DFT results

3C-silicon carbide, Mg incorporated on the Si sublattice, charge state -2, free-carrier scattering neglected, defect concentration 1 × 10²⁰ cm⁻³
functional: PBEsol (partly with r2SCAN force constants) + T-matrix and Boltzmann transport
remark: the same calculation in r2SCAN missed its lab check on dopants that give free carriers; the defect's scattering is probably a little low; may not be converged in the phonon mesh
phonon thermal conductivity at room temperature with defect-induced force-constant changes but no mass difference: 303 W/mK

rutile stannic oxide in P42/mnm, N incorporated on the O sublattice, -1 charge state, 1 × 10²⁰ defects per cm³, excluding scattering by free carriers, isotropic average
functional: HSE06 (partly with r2SCAN force constants) + T-matrix and Boltzmann transport
remark: the same calculation in r2SCAN missed its lab check on dopants that give free carriers; the defect's scattering is probably a little low
phonon thermal conductivity at room temperature with defect-induced force-constant changes but no mass difference: 45.0 W/mK

rhombohedral indium gallium zinc oxide in R3m, Zr incorporated on the In sublattice, ordered model, q = +1, n_def = 1×10²⁰ cm⁻³, without phonon-carrier scattering
functional: r2SCAN + T-matrix and Boltzmann transport
remark: this method missed its lab check on dopants that give free carriers; the defect's scattering is probably a little low; the change in the bonds probably reaches beyond the atoms calculated; the real, disordered material conducts heat much less well
300 K lattice thermal conductivity k⊥c: 25.8 W/mK
lattice thermal conductivity along the c axis at room temperature: 18.9 W/mK

cubic magnesia in Fm-3m, interstitial Fe, charge state +1, 3 unpaired electrons, free-carrier scattering neglected, defect concentration 1 × 10²⁰ cm⁻³
functional: HSE06 (partly with r2SCAN force constants) + T-matrix and Boltzmann transport
remark: the same calculation in r2SCAN missed its lab check on dopants that give free carriers; the defect's scattering is probably a little low; leaves out scattering by the defect's spin or reorientation; rough, as an atom is too loosely held to be harmonic
κ_lat at room temperature with boundary scattering (L = 20 nm): 14.1 W/mK
κ_lat at room temperature with boundary scattering (L = 100 nm): 20.3 W/mK
κ_lat at room temperature with boundary scattering (L = 1000 nm): 25.4 W/mK